Calculated properties

| Formula | Space group | Case | Theory | Lattice constant a [Å] | Lattice constant c [Å] | Density ρ [g/cm^3] | Mean NN distance [Å] | d<sub>min</sub>(N–first shell) [Å] | Maximum first-shell N–neighbour separation r<sub>max</sub> [Å] |
|---|---|---|---|---|---|---|---|---|---|
| Hf2ZrTi2N5 | I4/mmm | -1.5% biaxial strain in the (001) plane | PBEsol | 3.075 | 22.20 | 9.718 | 2.162 | 2.143 | 2.316 |